DFT results

bare TiN(100), reaction [C4H9S]* + Y(MeCp)3 → MeCp* + [C4H9S]Y(MeCp)2 (Y(MeCp)3 = tris(methylcyclopentadienyl)yttrium) at a full inhibitor layer of butanethiol (bound by BuSH → C4H9S* + ½ H2; 5.6 per nm²), 1.78 nm² cell
functional: rev-vdW-DF2//r2SCAN+rVV10
remark: not checked against measurements; an inhibitor lifts off the surface, over an unknown barrier; from a constrained structure, not a true saddle; its electronic state is in doubt; the reference layer relaxed to a lower form
activation barrier (from the adsorbed state): 5.32 eV